PBE+D3(BJ) run on Al2SeS [P-6m2] finished: E_form = -0.78 eV atom⁻¹